formula & symmetry & system & experiment & method & remark & result \\
\hline
LiNbRhTl & F-43m & - & - & MS1 & - & energy of formation -0.27 eV/atom \\
Bi$_{2}$Te$_{3}$ & C2/m & - & Bi2Te3 (R-3m): formation enthalpy -78.24 kJ/mol (298 K) & r²SCAN+rVV10 & doubtful: it includes the strain energy of another functional's geometry & energy of formation -0.20 eV/atom \\
Hg$_{2}$S$_{3}$Se$_{3}$Zn$_{4}$ & P3m1 & +2% uniaxial strain along [0001] & - & HSE06 & - & lowest optical phonon at the zone centre (negative if imaginary) 24.22 cm⁻¹ \\
Al$_{3}$CuRu$_{2}$ & Cmmm & - & - & mBEEF & doubtful: it includes the strain energy of another functional's geometry & energy of formation -0.76 eV/atom \\
Cd$_{3}$ClI$_{2}$P & Pm & - & - & PBEsol & without LO-TO splitting & top optical phonon 343 cm-1 \\
HfNb2CN2 & Immm & - & - & PBEsol+DMFT & - & largest lasting moment of a d shell in the paramagnet 0.071 μB; largest instantaneous moment of a d shell 1.627 μB; mass enhancement of the quasiparticles 1.086 \\
BaBiMg$_{2}$Sb & P3m1 & - & - & PBEsol & - & elastic Debye temperature 221.3 K \\
Br$_{2}$O$_{2}$Sr$_{2}$Zn & C2/m & - & - & DD-r²SCANH & - & computed smallest direct gap 6.529 eV \\